HSE03 predicts that BiScO3 (R3c) (at 5 GPa) has a calculated smallest valence-to-conduction band gap at the same k-point of 3.986 eV.
DFT-PBEsol gives PdNi (P-6m2) a lowest Γ-point phonon frequency excluding acoustic modes (imaginary reported as negative) of 124.0 cm^-1.